First-principles data

crystal, space group, method, flat-lens zone efficiency η under 633 nm illumination [%]
InPO4, Pnma, "Meep, on r2SCAN with the gap of HSE06", 12.9
BiAlTeO6, P312, "Meep, on r2SCAN+rVV10 with the gap of HSE06", 31.6
magnesium zinc telluride MgZn₄Te₅, "P3m1, No. 156", "Meep, on r2SCAN with the gap of HSE06", 77.3
magnesium cadmium selenide MgCdSe₂, "P-4m2, No. 115", "Meep, on r2SCAN+rVV10 with the gap of HSE06", 50.7
calcium orthostannate, "Pbam, No. 55", "Meep, on r2SCAN with the gap of HSE06", 19.9
rhenium aluminum germanide ReAlGe, "P4/nmm, No. 129", "Meep, on r2SCAN+rVV10 with the gap of HSE06", 16.4
AgBiO2, P21/m, "Meep, on r2SCAN+rVV10 with the gap of HSE06", 60.5